Relaxed structures from a DFT study of Sn on Zn's site near the interface of amorphous Al2O3 on amorphous InGaZn4O7

They can include metastable forms and reference structures, such as a clean host or a free molecule. Learned potentials proposed many of the starting structures, and made any amorphous part.

A periodic cell (Al52Ga11In11O155SnZn43, charge +1, net moment 1 μB), relaxed in HSE06:
273
Lattice="11 0 0 0 11 0 0 0 25.5228" pbc="T T T"
Al 3.592 1.312 0.006
Zn 3.515 4.359 0.029
Zn 0.522 1.315 0.121
O 5.459 3.844 0.113
O 8.541 7.719 0.186
Ga 6.661 0.44 0.349
Al 10.662 4.575 0.314
Zn 2.29 6.898 0.254
Zn 10.505 7.88 0.409
Zn 5.076 8.594 0.367
O 7.044 9.695 0.513
In 7.548 5.823 0.612
O 3.17 8.79 0.746
Zn 8.598 2.368 1.303
O 2.938 5.588 1.429
O 5.961 7.125 1.417
O 3.928 1.821 1.679
O 10.367 1.553 1.772
O 6.795 1.308 1.978
O 7.703 4.003 1.998
O 10.783 4.479 2.11
O 0.757 7.632 2.108
In 7.641 8.418 2.142
In 5.656 3.233 2.176
Zn 4.403 6.478 2.418
Zn 1.279 5.734 2.543
Zn 2.315 8.863 2.549
O 8.67 6.622 2.603
Zn 10.624 10.901 2.713
Ga 2.89 1.05 3
O 1.599 10.675 3.002
Zn 0.215 2.808 3.137
O 9.366 9.418 3.05
O 6.328 9.598 3.203
O 4.726 4.757 3.322
Zn 10.368 7.645 3.513
In 8.836 4.801 3.641
O 3.671 7.864 3.637
Sn 6.162 0.508 3.712
O 2.054 2.503 3.779
O 4.197 0.195 3.951
O 5.882 2.439 4.215
O 1.782 5.524 4.473
Zn 5.256 8.658 4.559
O 10.116 3.361 4.741
In 3.201 3.96 4.738
O 10.325 0.287 4.825
Zn 5.791 5.553 4.755
Ga 8.911 10.064 4.762
O 0.77 8.414 4.892
Zn 1.046 10.339 5.018
O 7.593 0.278 5.067
O 9.842 6.328 5.084
O 6.523 7.255 5.058
Zn 2.473 7.36 5.106
O 7.561 4.836 5.344
In 0.265 4.821 5.811
Zn 4.101 0.245 5.897
Ga 8.1 6.85 5.88
Zn 9.509 1.757 5.977
O 8.858 8.717 5.953
O 4.647 4.565 6.06
O 5.318 9.761 6.131
In 6.391 3.14 6.196
O 2.245 0.115 6.282
In 10.68 7.904 6.649
O 1.821 3.587 6.661
O 5.185 1.473 6.933
O 3.142 7.834 6.854
Zn 6.751 0.071 6.965
Zn 1.531 1.663 7.084
O 7.896 1.905 7.112
O 0.547 6.142 7.468
Zn 2.418 9.546 7.586
O 10.688 1.551 7.653
O 8.658 6.897 7.712
Zn 5.096 8.645 7.692
O 0.52 9.36 7.749
Zn 4.802 5.249 7.897
O 6.357 4.1 8.164
Zn 2.351 6.771 8.244
Ga 2.098 3.831 8.529
O 5.595 6.932 8.475
O 6.733 9.822 8.526
Zn 4.27 1.113 8.602
Zn 10.928 10.884 8.712
Zn 9.984 2.865 8.843
Zn 7.401 5.66 8.818
O 3.85 10.162 8.788
O 2.595 2.084 8.882
Zn 7.107 2.447 8.872
Zn 10.326 5.709 9.032
In 8.283 8.569 9.04
O 3.228 5.137 9.069
O 8.879 4.428 9.332
O 0.555 4.002 9.514
O 9.443 10.139 9.778
O 5.721 1.433 9.919
O 2.441 7.706 9.886
O 8.639 2.061 10.142
O 1.211 10.973 10.234
O 10.525 7.103 10.325
Zn 5.801 10.336 10.273
O 7.588 7.114 10.361
Zn 5.573 7.272 10.392
In 2.893 9.608 10.675
Ga 8.604 0.407 10.94
In 2.16 1.703 10.993
Ga 1.162 7.266 11.1
Ga 8.457 3.689 11.175
Zn 3.52 5.127 11.215
O 4.824 8.873 11.226
O 6.634 3.908 11.346
Ga 5.418 2.494 11.391
Zn 10.816 9.955 11.406
O 3.718 3.199 11.455
Zn 0.472 4.422 11.49
O 7.186 10.536 11.57
Zn 9.017 6.991 11.709
O 3.564 0.327 11.753
O 9.636 4.944 11.859
O 4.988 6.169 11.935
O 1.261 8.834 12.047
O 1.78 5.781 12.088
O 9.901 0.449 12.208
O 0.766 2.656 12.196
O 9.457 8.669 12.655
Zn 6.487 5.305 12.797
O 8.473 2.618 12.903
Zn 4.764 7.874 12.981
O 5.64 1.66 13.128
Zn 7.81 9.571 13.11
Ga 10.218 2.004 13.18
Al 4.154 0.529 13.386
O 8.014 6.261 13.603
Zn 0.069 8.585 13.706
Zn 9.688 5.332 13.817
O 3.047 7.546 13.893
Ga 7.127 2.416 14.133
Zn 4.328 3.237 14.098
Al 2.06 6.076 14.06
O 6.362 8.337 14.111
O 3.197 1.642 14.235
Zn 1.596 2.686 14.177
O 0.267 6.676 14.248
O 6.203 4.068 14.344
O 2.751 4.422 14.25
O 4.251 9.991 14.318
O 10.53 3.753 14.39
O 0.195 1.29 14.504
O 7.222 10.647 14.645
O 1.264 9.653 14.845
Al 2.879 8.938 14.95
Al 7.569 7.313 14.983
Al 5.798 9.769 15.267
Al 0.378 0.003 15.591
O 7.805 1.888 15.783
O 9.035 7.826 15.844
Al 8.141 0.183 16.009
O 4.357 5.671 16.02
O 1.86 6.01 16.008
O 9.723 10.417 15.971
Al 10.761 3.764 16.109
Al 5.906 4.769 16.062
Al 0.223 6.698 16.073
O 4.594 3.22 16.157
Al 2.982 4.415 16.161
O 6.815 6.366 16.23
O 1.498 3.254 16.267
O 5.322 0.15 16.562
O 10.117 5.418 16.586
O 3.193 8.423 16.591
O 6.353 8.886 16.704
O 7.398 4.153 16.98
Al 9.732 8.953 16.968
O 0.909 0.527 17.099
Al 4.841 1.767 17.123
O 0.338 8.188 17.06
O 9.85 2.872 17.248
Al 3.501 6.475 17.402
Al 1.613 1.997 17.543
Al 7.961 2.539 17.535
Al 8.553 5.364 17.536
O 7.728 10.994 17.738
Al 6.41 7.446 17.796
Al 1.929 8.646 17.823
O 3.281 1.528 17.943
O 3.076 4.708 17.94
Al 6.073 10.227 17.976
O 6.166 2.331 18.212
O 5.009 6.555 18.438
O 7.771 6.585 18.564
O 2.405 7.182 18.613
O 9.475 9.414 18.664
O 2.216 10.016 18.845
O 1.087 2.933 18.935
O 8.786 1.885 19.084
Al 10.191 3.063 19.097
O 9.158 4.562 19.09
O 5.978 8.809 19.08
Al 8.93 0.123 19.236
Al 3.314 0.331 19.246
O 5.074 0.12 19.314
Al 2.502 4.172 19.489
Al 5.729 3.082 19.724
O 3.932 3.084 20.106
O 6.436 4.677 20.052
O 1.12 5.281 20.055
Al 8.166 5.61 20.138
Al 5.173 5.913 20.072
O 0.717 8.395 20.142
Al 9.993 8.485 20.053
O 10.659 0.233 20.254
Al 2.005 6.943 20.316
Al 1.165 10.129 20.408
O 9.328 6.975 20.454
O 3.551 5.555 20.627
Al 5.024 8.62 20.556
O 7.741 10.791 20.553
Al 6.087 0.32 20.838
O 2.424 0.413 20.781
O 10.511 3.015 20.938
O 3.297 8.311 20.963
O 5.894 2.042 21.148
O 5.83 7.138 21.187
Al 0.547 4.352 21.404
O 9.499 9.163 21.633
O 5.28 9.966 21.644
Al 10.728 1.41 21.65
Al 4.243 2.6 21.836
O 2.154 3.749 22.036
O 8.348 5.539 22.007
O 1.81 6.614 22.121
Al 9.005 7.283 22.169
Al 8.391 10.463 22.217
O 0.928 10.057 22.348
O 9.215 1.108 22.498
Al 3.257 5.313 22.487
Al 2.325 0.301 22.566
Al 2.954 8.045 22.722
O 3.933 1.127 22.768
O 4.68 4.057 22.798
O 1.039 1.595 22.931
O 10.763 4.804 22.946
O 6.821 0.294 23
O 7.611 7.907 23.001
Al 5.944 7.202 23.07
O 4.181 6.802 23.154
Al 8.935 4.572 23.314
O 10.405 7.473 23.265
O 7.527 3.378 23.362
Al 10.601 9.287 23.351
Al 5.037 10.526 23.361
Al 7.871 1.662 23.48
O 3.231 9.823 23.467
Al 0.783 6.338 23.625
Al 1.614 3.248 23.749
O 8.955 9.92 23.877
Al 6.009 4.202 23.964
O 2.26 5.079 24.079
O 5.722 8.835 24.078
O 6.504 5.858 24.197
O 1.9 7.856 24.182
Al 7.707 8.846 24.535
O 2.967 2.704 24.756
Al 2.092 9.544 24.98
O 5.014 0.369 25.054
O 0.363 3.154 25.079
O 9.051 4.714 25.099
O 0.273 9.522 25.069
O 8.005 1.489 25.209
O 0.337 6.134 25.409
O 2.149 0.287 25.503

A periodic cell (Al104Ga22In22O310SnZn87, charge +2), relaxed in HSE06:
546
Lattice="11 11 0 -11 11 0 0 0 25.5228" pbc="T T T"
Zn 3.548 4.373 0.035
O -8.828 11.306 0.014
O 2.17 11.299 -0.001
Al -7.382 12.326 0.033
Al 3.607 12.336 0.024
Zn 3.557 15.375 0.03
Zn 0.536 1.327 0.134
O -5.5 14.882 0.15
O 5.497 14.858 0.136
Zn 2.321 6.912 0.246
O -2.438 7.722 0.187
Zn 0.557 12.331 0.164
O -2.45 18.763 0.178
Al -0.318 4.591 0.295
Ga -4.3 11.453 0.341
Al -0.315 15.589 0.342
Zn 2.273 17.934 0.307
Zn -0.478 7.886 0.394
Zn -5.893 8.647 0.386
Zn 5.083 8.618 0.362
Zn -0.48 18.915 0.431
O -3.906 9.714 0.512
Ga 6.632 11.498 0.499
In -3.447 5.825 0.602
O 6.985 9.727 0.574
In -3.418 16.846 0.64
O 3.187 8.801 0.745
O -7.803 8.819 0.771
Zn -2.348 13.344 1.332
O 2.979 5.607 1.431
O -4.988 7.159 1.403
O 5.983 7.167 1.433
Zn 8.589 13.354 1.369
O 2.973 16.598 1.424
O -7.042 12.843 1.704
O 3.947 12.855 1.684
O -0.603 1.583 1.786
O -0.578 12.552 1.832
O -3.265 4.043 2.027
O -4.175 12.315 1.974
O -3.229 14.967 2.037
O -0.172 4.512 2.078
O 0.799 7.651 2.091
In 7.705 8.44 2.11
O 6.859 12.387 2.103
O -0.167 15.471 2.143
O 0.82 18.61 2.115
In -3.327 8.436 2.159
In 5.684 14.193 2.23
In -5.286 14.254 2.2
Zn 4.444 6.486 2.412
Zn 4.435 17.529 2.369
Zn 1.304 5.755 2.513
O -2.244 6.672 2.597
Zn -8.668 8.888 2.582
Zn 2.338 8.892 2.555
Zn 1.344 16.726 2.573
O -2.376 17.581 2.575
Zn 10.613 10.916 2.725
Zn -0.29 10.909 2.799
O -1.514 20.363 2.918
O -9.389 10.695 3.025
O 1.663 10.685 3.047
Ga 3.047 11.974 3.044
Ga -8.101 12.052 3.005
Zn 0.235 2.846 3.117
O -1.607 9.442 3.109
O -4.737 9.616 3.108
Zn 0.341 13.795 3.163
O 4.87 15.858 3.254
O 4.766 4.784 3.364
Zn -0.577 7.682 3.5
Zn -0.577 18.683 3.541
In -2.119 4.864 3.625
O -7.292 7.874 3.639
O 3.756 7.91 3.601
O 6.895 9.58 3.621
In -2.076 15.803 3.641
Sn -4.815 11.502 3.693
O 2.074 2.526 3.765
O 4.381 11.001 3.833
Zn 6.286 11.644 3.834
O 2.176 13.462 3.796
O -6.776 11.257 3.976
O -5.015 13.443 4.206
O 1.824 5.547 4.448
Zn 5.224 8.958 4.449
O 5.457 13.539 4.393
O 1.943 16.453 4.447
Zn -5.711 8.679 4.537
Ga 8.571 9.994 4.567
In 3.468 14.88 4.626
O -0.831 3.48 4.66
In 3.197 3.962 4.728
Zn -5.137 5.689 4.723
O 10.175 11.178 4.742
O 0.876 8.444 4.841
Ga -2.011 10.069 4.832
O -0.799 14.347 4.758
O -0.598 11.288 4.884
Zn -5.288 16.628 4.858
O 0.832 19.372 4.902
O -4.302 7.374 4.953
Zn -10.087 10.318 5.044
O -1.048 17.232 5.021
O -1.094 6.411 5.095
Zn 2.561 7.369 5.058
O -3.414 11.193 5.059
Zn 2.536 18.32 5.108
Zn 1.16 10.367 5.164
O -3.401 4.922 5.318
O -3.445 15.962 5.289
O 7.605 11.391 5.377
O 6.273 7.308 5.539
Zn 4.317 11.567 5.699
O -2.142 19.552 5.666
In 0.276 4.87 5.774
In 0.413 15.817 5.759
Ga -2.814 6.891 5.9
Zn -6.936 11.212 5.908
Ga -2.945 17.82 5.882
Zn 9.327 12.479 5.986
Zn -1.4 12.768 6.008
O 4.672 15.774 6.027
O -2.01 8.779 6.094
O -5.708 9.738 6.125
O -6.371 15.472 6.082
O 5.013 9.739 6.229
O -8.806 11.113 6.242
O 2.479 11.287 6.207
In -4.588 14.113 6.169
In 6.431 14.256 6.205
O 1.768 3.596 6.629
In -0.145 7.986 6.644
In -0.37 18.871 6.595
O 1.849 14.598 6.708
O 3.243 7.699 6.822
Zn -4.264 11.037 6.932
O -5.805 12.441 6.917
O 3.127 18.838 6.87
Zn 1.466 1.66 7.042
Zn 6.583 10.796 6.955
O 5.385 12.487 7.052
Zn 1.593 12.672 7.103
O -3.061 12.898 7.051
Zn 5.351 8.097 7.232
O 8.152 13.46 7.18
O 0.551 6.172 7.445
Zn 2.917 9.615 7.409
O 0.543 17.131 7.442
O 0.869 9.518 7.499
O -0.35 1.482 7.602
Zn -8.656 9.542 7.561
O -2.381 6.872 7.734
Zn -5.973 8.681 7.721
O -0.251 12.545 7.67
O -2.282 17.912 7.695
O 0.439 20.357 7.686
Zn 4.734 16.343 7.883
Zn 4.759 5.026 7.983
O -4.619 14.995 8.129
Zn 2.384 6.774 8.248
O 6.236 15.156 8.192
Zn 2.299 17.787 8.245
O 6.761 9.586 8.444
Ga 1.993 3.817 8.509
O 5.626 6.694 8.52
O -5.431 6.989 8.498
O -4.279 9.85 8.519
Zn -1.321 2.875 8.568
Zn -6.757 12.115 8.58
Zn 4.273 12.2 8.623
Ga 2.081 14.862 8.556
Zn 0.081 10.806 8.666
Zn -0.083 21.889 8.706
Zn -3.669 5.678 8.83
O -7.208 10.166 8.753
O -8.443 13.083 8.841
Zn -3.872 13.356 8.837
Zn 6.98 13.474 8.842
Zn -3.618 16.616 8.823
O 2.591 13.128 8.926
Zn -0.983 13.841 8.865
Zn -0.729 5.716 9.004
In -2.744 8.571 9.009
O 3.894 10.314 8.951
Zn -0.702 16.714 9.005
O 3.16 5.088 9.068
O 3.194 16.18 9.098
In 8.365 8.513 9.153
O -2.131 15.408 9.31
O 0.43 4 9.419
O -2.198 4.484 9.361
O 0.527 15.036 9.517
O -1.49 10.11 9.674
O 9.444 10.159 9.779
O 2.429 7.708 9.873
O -5.298 12.408 9.903
O 2.357 18.75 9.864
O 5.717 12.45 9.95
Zn 5.723 10.23 10.105
O -2.357 13.036 10.114
O 8.559 13.074 10.11
O -9.81 10.973 10.23
O -0.479 7.123 10.28
Zn -5.211 10.343 10.279
O 1.203 10.97 10.267
O -0.544 18.13 10.296
O -3.43 7.157 10.372
Zn 5.55 7.248 10.383
Zn -5.432 7.295 10.415
O -3.431 18.058 10.39
In -8.139 9.617 10.671
In 2.884 9.606 10.694
Ga -2.348 11.356 10.86
Ga 8.526 11.421 10.895
In -8.859 12.704 10.967
In 2.174 12.691 11.02
Ga -2.565 3.704 11.14
Ga 1.152 7.249 11.079
Ga 1.096 18.289 11.089
Zn 3.489 5.101 11.244
O 4.794 8.813 11.234
O -6.207 8.898 11.224
Ga -2.551 14.669 11.158
Zn 3.508 16.136 11.234
O -4.371 14.888 11.328
Zn 0.421 4.405 11.398
Zn -0.171 9.937 11.408
O 7.135 10.436 11.43
Ga -5.59 13.478 11.376
Ga 5.419 13.501 11.417
O -7.293 14.176 11.418
O 6.614 14.929 11.369
Zn -0.222 20.999 11.424
O -3.756 10.476 11.5
O 3.714 14.209 11.497
Zn 0.465 15.425 11.495
Zn -1.981 6.996 11.688
O -7.46 11.33 11.745
O -1.38 4.962 11.848
O 3.523 11.313 11.819
Zn -2.017 17.965 11.754
O 4.971 6.127 11.942
O -6.027 6.19 11.947
O -1.378 15.93 11.851
O 1.26 8.803 12.049
O 1.21 19.85 12.045
O 1.744 5.754 12.063
O 1.747 16.808 12.069
O 0.739 2.66 12.157
O -1.101 11.436 12.172
O 9.798 11.457 12.2
O 0.758 13.658 12.188
O -1.532 8.668 12.643
O -1.586 19.667 12.656
Zn -4.517 5.323 12.801
Zn -4.52 16.284 12.791
O -2.535 2.661 12.904
O -2.525 13.608 12.891
Zn 4.757 7.845 12.979
Zn -6.25 7.89 12.991
Zn 7.748 9.585 13.05
Zn -3.179 9.578 13.099
O -5.363 12.642 13.11
O 5.644 12.656 13.146
Ga -0.805 2.007 13.152
Ga -0.783 12.983 13.159
Al -6.867 11.532 13.377
Al 4.148 11.536 13.425
O -2.987 6.268 13.609
O -2.99 17.243 13.608
Zn 0.073 8.577 13.706
Zn 0.029 19.595 13.707
Zn -1.316 5.322 13.802
Zn -1.322 16.302 13.819
O 3.038 7.533 13.892
O 3.026 18.558 13.887
Al 2.045 6.069 14.05
O 6.356 8.326 14.111
O -4.639 8.351 14.106
Ga -3.871 13.396 14.123
Ga 7.122 13.444 14.133
Zn -6.669 14.233 14.112
Zn 4.317 14.262 14.101
Al 2.033 17.092 14.058
Zn 1.577 2.704 14.152
O 2.756 4.425 14.238
O 0.261 6.672 14.248
O -7.816 12.657 14.219
Zn 1.589 13.686 14.186
O 2.733 15.44 14.243
O 0.238 17.68 14.234
O -6.759 9.999 14.318
O 4.247 9.989 14.341
O 3.205 12.661 14.281
O -4.792 15.051 14.343
O 6.188 15.087 14.349
O 0.198 1.276 14.449
O -0.454 3.756 14.389
O -0.47 14.736 14.397
O 0.205 12.264 14.47
O 7.218 10.642 14.627
O -3.773 10.659 14.632
O 1.247 20.65 14.841
O 1.267 9.64 14.853
Al -3.435 7.32 14.985
Al -8.136 8.944 14.952
Al 2.881 8.925 14.953
Al -3.419 18.319 14.98
Al -5.201 9.781 15.261
Al 5.801 9.763 15.266
Al -10.63 11.014 15.571
Al 0.385 11 15.587
O -1.97 7.834 15.849
O -3.188 12.891 15.78
O 7.802 12.895 15.777
O -1.942 18.831 15.839
O 4.368 5.676 16.017
O 1.859 6.005 16.002
O -1.272 10.42 15.972
O 9.719 10.43 15.967
Al -2.855 11.185 16.006
Al 8.131 11.188 15.994
O 4.34 16.693 16.02
O 1.826 17.022 15.996
Al -0.232 3.775 16.108
Al 0.227 6.7 16.072
Al -0.24 14.777 16.116
Al -5.084 15.771 16.062
Al 5.893 15.783 16.069
Al 0.188 17.719 16.061
Al 2.983 4.425 16.156
O -4.204 6.382 16.229
O -6.404 14.224 16.16
O 4.594 14.247 16.17
Al 2.963 15.444 16.159
O -4.161 17.367 16.235
O 1.504 3.259 16.261
O 1.495 14.264 16.269
O -0.877 5.424 16.59
O -7.814 8.433 16.593
O 3.197 8.409 16.595
O -5.671 11.162 16.558
O 5.332 11.16 16.564
O -0.899 16.423 16.581
O -4.643 8.9 16.701
O 6.37 8.894 16.705
O -3.597 4.166 16.977
Al -1.263 8.956 16.971
O -3.603 15.152 16.989
Al -1.265 19.971 16.972
O 0.341 8.187 17.066
O -10.087 11.542 17.074
O 0.915 11.542 17.089
Al -6.154 12.775 17.131
Al 4.845 12.782 17.119
O 0.334 19.198 17.069
O -1.146 2.882 17.245
O -1.147 13.879 17.254
Al 3.515 6.485 17.402
Al 3.507 17.494 17.415
Al 1.619 2.004 17.536
Al -2.435 5.364 17.543
Al 1.62 13.008 17.545
Al -3.032 13.538 17.537
Al 7.965 13.546 17.53
Al -2.455 16.372 17.54
O -3.265 11.007 17.738
O 7.736 11.007 17.733
Al -4.582 7.454 17.793
Al 6.422 7.457 17.801
Al 1.934 8.646 17.831
Al 1.923 19.657 17.828
O 3.086 4.716 17.936
O -7.715 12.535 17.946
O 3.289 12.537 17.946
O 3.063 15.733 17.94
Al -4.92 10.236 17.974
Al 6.083 10.242 17.979
O -4.828 13.335 18.22
O 6.172 13.342 18.21
O -5.982 6.563 18.443
O 5.023 6.561 18.438
O -3.218 6.593 18.559
O 2.418 7.183 18.619
O -3.22 17.598 18.573
O 2.416 18.203 18.627
O -1.515 9.427 18.667
O -1.518 20.43 18.671
O -8.792 10.034 18.845
O 2.225 10.025 18.841
O 1.095 2.941 18.93
O 1.093 13.948 18.936
Al -0.8 3.07 19.1
O -1.829 4.571 19.096
O -5.013 8.819 19.081
O 5.988 8.82 19.081
O -2.207 12.896 19.093
O 8.793 12.897 19.085
Al -0.803 14.077 19.104
O -1.833 15.578 19.096
Al -2.058 11.134 19.241
Al 8.936 11.137 19.238
Al -7.683 11.338 19.248
Al 3.328 11.337 19.245
O -5.923 11.126 19.312
O 5.087 11.128 19.322
Al 2.515 4.178 19.484
Al 2.504 15.189 19.491
Al -5.257 14.098 19.73
Al 5.735 14.098 19.721
O -4.555 4.692 20.054
O 1.142 5.283 20.067
Al -2.824 5.62 20.14
Al -5.818 5.929 20.081
Al 5.191 5.931 20.077
O 0.732 8.403 20.144
Al -0.994 8.496 20.055
O -7.054 14.1 20.112
O 3.938 14.11 20.106
O -4.549 15.691 20.063
O 1.129 16.297 20.072
Al -2.818 16.627 20.15
Al -1 19.506 20.065
O 0.725 19.408 20.156
Al 2.026 6.949 20.324
O -0.325 11.245 20.257
O 10.668 11.245 20.267
Al 2.018 17.96 20.331
Al -9.826 10.142 20.42
Al 1.18 10.139 20.411
O -1.667 6.989 20.455
O -1.67 17.999 20.469
O 3.574 5.57 20.637
Al -5.962 8.637 20.565
Al 5.043 8.641 20.564
O -3.249 10.806 20.559
O 7.755 10.808 20.559
O 3.561 16.577 20.638
Al -4.904 11.335 20.828
O -8.56 11.42 20.788
O 2.441 11.422 20.782
O -0.469 3.02 20.944
Al 6.101 11.339 20.852
O -0.475 14.03 20.945
O -7.69 8.334 20.979
O 3.315 8.326 20.966
O 5.896 13.061 21.145
O -5.157 7.154 21.194
O 5.851 7.156 21.193
O -5.094 13.054 21.152
Al 0.571 4.351 21.414
Al 0.561 15.364 21.419
O -1.487 9.177 21.633
Al -0.259 1.418 21.668
O -5.698 9.986 21.652
O 5.293 9.984 21.657
Al -0.253 12.423 21.653
O -1.485 20.184 21.651
Al -6.742 13.62 21.846
Al 4.252 13.622 21.838
O 2.184 3.756 22.049
O -2.634 5.542 22.008
O 2.17 14.763 22.047
O -2.632 16.555 22.026
O 1.836 6.625 22.127
O 1.824 17.636 22.138
Al -1.981 7.29 22.172
Al -2.595 10.477 22.222
Al 8.402 10.485 22.225
Al -1.98 18.303 22.188
O 0.95 10.068 22.349
O -10.057 10.072 22.36
Al 3.283 5.331 22.497
O -1.767 12.121 22.499
O 9.233 12.125 22.529
Al 3.27 16.33 22.501
Al -8.655 11.312 22.573
Al 2.344 11.317 22.568
Al -8.032 8.061 22.74
Al 2.976 8.067 22.726
O -7.048 12.142 22.774
O 3.95 12.146 22.773
O -6.292 15.072 22.818
O 4.695 15.071 22.81
O 1.063 1.606 22.942
O -0.216 4.815 22.949
O 1.056 12.609 22.935
O -3.373 7.913 23.007
O 7.627 7.933 23.013
O -4.157 11.313 23.026
O 6.833 11.314 22.995
O -0.219 15.811 22.966
Al -5.042 7.213 23.079
Al 5.969 7.221 23.077
O -6.804 6.818 23.164
O 4.206 6.825 23.164
Al -2.05 4.572 23.312
O -0.576 7.486 23.261
Al -0.381 9.3 23.348
Al -2.043 15.593 23.337
O -0.577 18.491 23.281
Al -5.94 10.547 23.37
Al 5.062 10.564 23.377
O -3.448 14.395 23.385
O 7.547 14.373 23.384
Al -0.39 20.307 23.366
O -7.752 9.843 23.484
O 3.253 9.845 23.477
Al -3.098 12.678 23.494
Al 7.887 12.655 23.537
Al 0.803 6.353 23.621
Al 0.804 17.355 23.647
Al 1.647 3.254 23.76
Al 1.626 14.265 23.764
O -2.024 9.929 23.876
O 8.959 9.946 23.896
Al -4.961 15.224 23.984
Al 6.028 15.201 23.978
O 2.291 5.092 24.089
O -5.257 8.854 24.087
O 5.749 8.863 24.087
O 2.268 16.092 24.091
O -4.482 5.862 24.194
O 1.919 7.874 24.18
O -4.472 16.881 24.218
O 1.922 18.872 24.209
Al -3.268 8.853 24.539
Al 7.691 8.893 24.548
O -7.998 13.717 24.772
O 2.98 13.722 24.765
Al -8.885 9.564 25
Al 2.109 9.561 24.983
O 0.389 3.164 25.077
O -1.93 4.736 25.094
O 0.291 9.534 25.068
O -5.961 11.385 25.071
O 5.039 11.406 25.078
O 0.375 14.162 25.105
O -1.928 15.734 25.126
O 0.293 20.547 25.08
O -2.944 12.501 25.222
O 7.993 12.477 25.263
O 0.365 6.15 25.401
O 0.34 17.153 25.429
